Simulation summary

Compound  Case  Theory  Remark  Result
antipolar orthorhombic (Pbca) ZrO2 with Ba on 6.25% of the cation sites and Mo on 6.25% of the cation sites  stress-free, one quasi-random Zr28Ba2Mo2O64 cell  r2SCAN+rVV10  -  Q_Bader(Ba), mean 1.55 e; Q_Bader(Zr), mean 2.68 e; Q_Bader(Mo), mean 2.85 e; Q_Bader(O), mean -1.31 e
Ba-doped tetragonal (P42/nmc) HfO2 with Ba on 6.25% of cation sites and compensating vacancies on 3.12% of O sites  on a (111) polar-phase template at 0% epitaxial strain, in its own energetically favored orientation, one Hf30Ba2O62 quasirandom configuration  r2SCAN+rVV10  the tetragonal cell is distorted, and is tetragonal only on average  Q_Bader(Ba), mean 1.55 e; Q_Bader(Hf), mean 2.73 e; Q_Bader(O), mean -1.37 e